compound & case & functional & remark & result \\
\hline
near-interface O vacancy with incorporated NH in model 2 of the a-SiO$_2$/a-InGaZnO$_4$ stack & 0.5 angstroms inside the InGaZnO$_4$ (amorphous) from interface 1 & r²SCAN & one site in one model; the glass itself may hold the carrier; the same calculation in HSE06 missed its lab check & E$_t$ − E$_v$ (+1/0), a-InGaZnO$_4$ 0.28 eV \\
an O vacancy with added NH near the interface of amorphous Al2O3 on amorphous InGaZnO4 & 1.5 Å into the amorphous InGaZnO4 from interface 1 & HISS & one site in one model; one charge is only metastable; the glass itself may hold the carrier; the same calculation in HSE06 missed its lab check & E$_t$ − E$_v$ (+2/+1), a-InGaZnO$_4$ 3.63 eV \\